DFT results

Task: estimate the r2SCAN meta-GGA result for Sr2Mn2As2O [P-4m2].
Answer: maximum magnetic moment on an individual atom 3.86 Bohr magnetons, magnetization 0.00 T and ferromagnetic stabilization energy relative to the lowest competing magnetic order -499 meV per magnetic atom

Task: estimate the LDA against the same structure result for Ga1 Pd2 [I4/mmm, no. 139] (compare: structure).
Answer: LDA energy above the lower-energy polymorph in the trial report 76 meV/atom

Task: estimate the r2SCAN meta-GGA result for Ge1 La1 Ti1 [P4/nmm, no. 129].
Answer: maximum magnetic moment on an individual atom 0.81 Bohr magnetons, magnetization 0.08 T, absolute spin polarisation at the Fermi level 21 % and ferromagnetic stabilization energy relative to the lowest competing magnetic order 39.4 meV per magnetic atom

Q: What does HSE06 hybrid DFT give for Ge1 O6 Pb2 Si1 [Pmn21, no. 31]?
A: The theoretical E_gap is 4.4 eV.